Ag at the Σ5 (001) twist grain boundary in fcc Cu, substituting for Cu 1.1 Å from the boundary plane, one solute atom per 0.64 nm² / r2SCAN meta-GGA (remark: this method missed its lab check) / solute binding energy relative to a substitutional site in bulk Cu, negative if bound -0.28 eV